| formula | case | functional | remark | mean energy of the majority-spin V d level in the valence band relative to the VBM [eV] | bottom of the majority-spin V d level in the valence band (above the valence band edge) [eV] | E_top of the majority-spin V d valence-band level, E − E_VBM [eV] | filling of the valence-band majority-spin V d level [%] | share on V of the majority-spin V d level in the valence band [%] |
|---|---|---|---|---|---|---|---|---|
| c-Ge (Fd-3m) containing 1.4×10²¹ V atoms per cm³ on lattice sites (3.12 at.%) | periodically repeated neutral dopants, lattice constants fixed at the undoped r2SCAN values, no SOC, L-point conduction band edge | LAK on r²SCAN geometries | not checked against measurements | -0.80 | -1.83 | -0.49 | 100 | 50 |